Calculated properties

| Formula | Space group | System | Functional | Remark | Result |
|---|---|---|---|---|---|
| ordered Cd0.5Zn0.5GeAs2 | I-4, No. 82 | (110) surface, top layer CdGeAs2, then As, from the bulk band edges | DFT (r2SCAN) | - | E_vac − E_CBM 4.68 eV |
| zinc-blende gallium(III) antimonide | - | defect pair of substitutional Te on the Sb site and substitutional Si on the Sb site | hybrid DFT (HSE06) | - | complex binding energy (Si(Sb)^-1 + Te(Sb)^+1 → (Si(Sb)-Te(Sb))^0, energy released on pairing) 0.23 eV |
| GeSe2 (germanium(IV) selenide) | Fdd2, No. 43 | interchange of one Ge atom and one Se atom, charge: 0 | r²SCAN+rVV10 | ends as another defect, in which an exchanged atom lies far from the site that it was given | energy cost of swapping two nearby atoms 2.50 eV |
| CaNb2O6 (calcium metaniobate) | C2/m, No. 12 | - | DFT (r2SCAN) | - | calculated bandgap 4.18 eV |
| La2Cu2Al | C2/c | neutral La vacancy, La-rich | DFT (r2SCAN) | - | ΔEf without atomic relaxation 2.47 eV; total magnetic moment change ΔM 0.0 μB |
| BaCaCoN2 | C2/m, No. 12 | (010) surface, top layer BaCaCoN2, then BaCaCoN2, from the bulk band edges | DFT (r2SCAN) | - | E_vac − E_CBM 2.43 eV |
| alpha-FeSO4 | Cmcm | (110) surface, ending in O over S and 2 O | r²SCAN+U | - | surface formation energy 0.72 J m-2 |
| NaCl-type cerium monoantimonide | - | (100) surface, top layer CeSb, then CeSb | r²SCAN+rVV10 | - | surface formation energy 0.70 J m-2 |
| Ba2LaAg5S6 | C2/m, No. 12 | Ag-on-Ba antisite, at the defect's most favorable μ limit | r²SCAN with HSE06 band edges | - | formation energy (EF = Eg/2) 0.38 eV |
| Al2WO6 | P-31m | (11-20) surface, ending in 3 O over Al2W, from the bulk band edges | DFT (r2SCAN) | - | valence band maximum below the vacuum level 8.05 eV |
| Ga2TeSe2 | I41md, No. 109 | - | r²SCAN+rVV10 | - | E above hull 0.0 meV/atom; crystal binding energy relative to isolated atoms 3.39 eV/atom; ρ_calc 4.99 g/cm^3; ΔEf with SOC -0.597 eV/atom |
| Sm(SeO3)Cl | Pnma | interstitial H | r²SCAN with HSE06 band edges | - | 300 K emission peak width (FWHM) for capture of a VBM hole by the 0 charge state 0.81 eV |
| TbFe4P12 | Im-3 | (110) surface, ending in P over 2 P | DFT (r2SCAN) | - | electron work function 4.83 eV |
| vacancy-ordered double perovskite K2PdCl6 | Fm-3m | neutral Cl vacancy, Cl-rich | DFT (r2SCAN) | - | ΔEf without atomic relaxation 1.40 eV; total magnetic moment change ΔM 1 μB |
| AgHg2GaSe4 | I-42m | (001) surface, ending in half a plane of Hg over 2 Se | r²SCAN+rVV10 | - | isotropic surface stress f (tensile positive) 0.4 N/m |
| CsSmSiS4 | P212121, No. 19 | Cs-on-Sm antisite | r²SCAN+rVV10 with HSE06 band edges | 4f levels left out | (-1/-2) defect level above the top of the valence band 1.57 eV; (-1/-2) defect level below the bottom of the conduction band 2.25 eV |
| tetragonal barium metatitanate | P4mm, No. 99 | substitutional Nb on the Ti site | DD-RSH-CAM | further charges may be stable; By its imaginary polar vibration the perfect crystal would distort at 0 K, and these numbers are for the undistorted form | zero-phonon line energy E_ZPL for capture of a hole by the defect with charge 0 3.87 eV; Franck–Condon relaxation energy on hole trapping by the 0 charge state 1.03 eV; mean energy of the phonons coupled to hole capture by a centre of charge 0 87 meV; Huang–Rhys factor S (lower bound, hole capture, q = 0) 11.8; classical hole capture barrier from the configuration coordinate diagram (initial charge 0) 1.96 eV; emission peak energy for radiative hole capture in charge state 0 2.84 eV |
| Mg5NiO6 | C2/m | (10-1) surface, ending in Mg5NiO6 over Mg5NiO6, from the bulk band edges | hybrid DFT (HSE06) | - | E_vac − E_CBM 0.14 eV |
| Sc0.133In0.867N | P63mc, No. 186 | random solid solution | DFT (r2SCAN) | - | enthalpy of mixing 27.3 meV/atom; alloy interaction parameter 0.473 eV per shared site; ρ_calc 6.43 g/cm^3; relative volume deviation from Vegard's law 0.6 % |
| Cu4Zr7S16 | R3m, No. 160 | S vacancy, Wyckoff position 9b at (0.17, 0.83, 0.02) | DD-RSH-CAM | further charges may be stable | (+2/+1) defect level above the top of the valence band 1.29 eV; (+2/+1) defect level below the bottom of the conduction band 0.03 eV; (+1/0) defect level above the top of the valence band 1.32 eV; donor ionization energy (+1/0) 0.00 eV |
| cubic zirconium(IV) oxide | - | - | DFT (r2SCAN) | - | NN Zr–O separation 2.20 Å |
| CaZn2Si2 | I4/mmm, No. 139 | neutral Zn vacancy, Zn-rich conditions | DFT (r2SCAN) | - | E_form 0.36 eV |
| Ca2ScMoO6 | P21/c | (001) surface, ending in 2 O over ScMo, from the bulk band edges | r²SCAN+U | - | E_vac − E_CBM 3.71 eV |
| Co21GaTiB6 | Fm-3m | random alloy | DFT (r2SCAN) | - | avg. NN spacing (Co–Ga) 2.38 Å; avg. NN spacing (Co–Ti) 2.39 Å |